Compound	Theory	Remark	Bond-breaking enthalpy at 298 K [kJ/mol]
gas-phase reaction MoCl5(OEt) → MoCl5 + OEt	ωB97M-V//PBE0-D3(BJ) in PySCF	not checked against measurements; unsure, as CCSD(T) disagrees	165.2